First-principles data

TASK run on CuIn3P2Te2 [P-4m2] finished: calculated bandgap energy = 0.80 eV
Boltzmann equation in the hybrid HSE06+D3 run on NiHfBr6 [P-31c] finished: proportion of lattice thermal conductivity due to interband phonon tunnelling at 300 K (Boltzmann transport, HSE06) = 7.83 %, mean phonon Γ/ω (HSE06, 300 K) = 2.7 %
r2SCAN+rVV10 run on Er3GaS6(131) surface [Cmc21] finished: surface energy per unit area = 0.86 J m⁻²
r2SCAN run on HfMoO4 [C2/m] finished: calculated bandgap energy = 0.00 eV
r2SCAN run on Cs3AuGe4 [Pmmn] finished: magnetic moment = 0.00 Bohr magnetons per atom
r2SCAN run on Dy2BC [Cmcm] finished: volume = 16.8 Å^3/atom
r2SCAN run on Sc3P2Te [P63/mmc], (10-12) surface finished: surface energy per unit area = 1.09 J m⁻²
r2SCAN run on In3GeO6 [Cmc21] finished: crystallographic density Dx = 6.58 g/cm³, energy above the convex hull of competing phases = 131 meV per atom, cohesive energy = 4.48 eV per atom, D(EF) = 0.10 per eV per atom
r2SCANh run on Sr6ScGa(BO3)6 [R-3] finished: calculated direct band gap = 6.44 eV, crystallographic density Dx = 4.36 g/cm³, energy above the convex hull of competing phases = -11 meV per atom
Boltzmann equation in the hybrid HSE06 run on Zn4Se3S [R3m] finished: proportion of lattice thermal conductivity due to interband phonon tunnelling at 300 K (Boltzmann transport, HSE06) = 2.00 %, ratio of largest to smallest principal lattice thermal conductivity at 300 K from the phonon Boltzmann equation at the HSE06 level = 1.14, κL along the lowest-κ direction at 300 K (HSE06, BTE) = 13.64 W/mK, mean relative phonon linewidth at 300 K (BTE, HSE06) = 1.40 %, orientation-averaged phonon thermal conductivity at 300 K calculated with the HSE06 hybrid functional = 14.87 W/mK
r2SCAN run on Ca2Pd2Bi(010) surface [Immm] finished: workfunction = 3.53 eV
HSE06 run on Na3HgF7 [Cm] finished: calculated bandgap energy = 0.87 eV